First-principles data

formula, case, method, ω_harm [1/cm], ν_anh (Morse estimate) [1/cm], harmonic vibrational frequency upon H-to-D isotopic substitution [1/cm]
otherwise H-covered Si(110), "band of the symmetric C-H stretch of CH3 bonded to Si (one mode per cell) at the reacting site before the step SiH2CH3* → SiH* + CH4(g) (at two bonded surface atoms (Si-SiH2CH3 and Si-H)), 1.3 nm² cell", r2SCAN+rVV10, 3024, 2896, 2171